First-principles data

HfO<sub>2</sub> (hafnium oxide), struck O lattice atom, baddeleyite-type monoclinic cell, a < b < c, β = 99°, recoil atom bonded to 4 Hf, 192-atom supercell at 0 K, PKA direction [1 0.58 -0.25], 31° off the direction to a bonded neighbour, impact parameter 1.0 Å to the O atom 2.8 Å ahead, single trajectory, PKA energy 35.7 eV by r2SCAN molecular dynamics -> residual Hf vacancy count 0.00, residual O vacancy count 1, residual misplaced atom count (interstitial, shifted or anti-site) 1, number of same-species replacements 1, final displacement of the primary knock-on atom 3.2 Å